Compound & Space group & Case & observed & Theory & Result \\
\hline
tetragonal CuPtCo$_5$ & I4mm & - & - & BEEF-vdW & density of states within about 0.2 eV of the Fermi level 1.006 states/eV per atom; spin polarisation near the Fermi level -68.46 %; largest spin moment on one atom 1.705 μB \\
tetragonal PtNb$_2$ & P4/nmm & - & - & r²SCAN+rVV10 & density of states within about 0.2 eV of the Fermi level 0.776 states/eV per atom \\
Pt3Al & Pm-3m & +2% biaxial strain in the (111) plane, other dimensions held & - & v2-sregTM & density of states within about 0.2 eV of the Fermi level 0.717 states/eV per atom; mean Fermi velocity 3.726 10⁵ m/s \\
Fe3Al & I4/mmm & - & Fe3Al (bcc, CsCl superlattice): ordered moment 2.14 μB (for Fe, Fe II site) & OFR2 & density of states within about 0.2 eV of the Fermi level 0.822 states/eV per atom; spin polarisation near the Fermi level -51.89 %; largest spin moment on one atom 2.346 μB \\
rhombohedral In$_2$ZnAg & R$\bar{3}$m & -2.4% equibiaxial strain in (0001) & - & DFT-r2SCAN & density of states within about 0.2 eV of the Fermi level 0.303 states/eV per atom; mean Fermi velocity 9.752 10⁵ m/s; energy relative to the unstrained cell 6.246 meV/atom; mean in-plane stress, positive in tension -2.240 GPa \\
tetragonal Zn$_3$Rh$_4$P & I4/mmm & - & - & MS-B86bl & density of states within about 0.2 eV of the Fermi level 0.251 states/eV per atom \\
tetragonal AuVZr$_2$ & P4/mmm & - & - & DFT-PBEsol & density of states within about 0.2 eV of the Fermi level 1.152 states/eV per atom; mean Fermi velocity 2.942 10⁵ m/s; shear modulus (Hill average) 33.33 GPa; Young's modulus (Hill average) 92.62 GPa; elastic constant C11 170.7 GPa; elastic constant C12 133.7 GPa \\
hexagonal NiLaSb & P6$_3$/mmc & +3.6% equibiaxial strain in (10$\bar{1}$0) & - & OFR2 & density of states within about 0.2 eV of the Fermi level 0.555 states/eV per atom \\
Ta2TiSiC4 & P3m1 & - & - & DFT (LDA) & density of states within about 0.2 eV of the Fermi level 0.471 states/eV per atom \\
tetragonal NiPd$_2$Fe & I4/mmm & - & - & DFT-r2SCAN & density of states within about 0.2 eV of the Fermi level 0.913 states/eV per atom; mean Fermi velocity 2.747 10⁵ m/s; spin polarisation near the Fermi level -69.55 %; largest spin moment on one atom 3.375 μB \\
tetragonal IrNiBaSi$_2$ & I$\bar{4}$m2 & - & - & SCAN & density of states within about 0.2 eV of the Fermi level 0.494 states/eV per atom \\
hexagonal SnTi$_4$SiC$_2$ & P$\bar{6}$m2 & uniaxial [11$\bar{2}$0] strain of +0.5% & - & vdW-DF-cx & density of states within about 0.2 eV of the Fermi level 0.408 states/eV per atom \\